We ran PBEsol on r²SCAN+rVV10 geometries on a free-standing (001) slab of polar orthorhombic (Pca21) Hf0.5Zr0.5O2 with 6 cation layers (polar axis c, Hf and Zr in alternate planes, 1×2 cell, with 2 × (OH⁻ added on the positive face and H⁺ added on the negative face), doped with 1 Ge for Hf per 53 Å² cell, dopants in the outermost cation layer at the polarization's positive face) (remark: the same calculation in r2SCAN+rVV10 missed its lab check) and found that its segregation energy from the film's middle (negative if favorable) is -1.064 eV per Ge.
We ran LDA on r²SCAN+rVV10 geometries on an m-ZrO2 (-111) slab in vacuum (P21/c, 6 cation layers) (bare, doped with 1 Ge for Zr per 44 Å² cell, dopants in the outermost cation layer) (remark: the same calculation in r2SCAN+rVV10 missed its lab check) and found that its segregation energy from the film's middle (negative if favorable) is -0.504 eV per Ge.